Computed values

With HSE, we obtain for Sr2Ca2MgCdP4 (Cm) (remark: doubtful: it includes the strain energy of another functional's geometry) a ΔE_mix vs. Cmc21 SrCaMgP2 and Cmc21 SrCaCdP2 of 0.117 meV per atom.